{"compound": "AlIn3Ge4O14", "space_group": "R-3m", "method": "RS-DDH", "calculated band gap [eV]": 3.83}
{"compound": "Ta8Ru", "space_group": "I4/mmm, #139", "method": "HSE06", "calculated band gap [eV]": 0.00}
{"compound": "ScBiSe3", "space_group": "P21/m", "system": "(010) surface, 7.9 Å film", "method": "WC", "calculated band gap [eV]": 1.37}
{"compound": "M-type gadolinium tantalate", "system": "(010) face, slab thickness = 11.0 Å", "method": "HSE12", "calculated band gap [eV]": 5.85}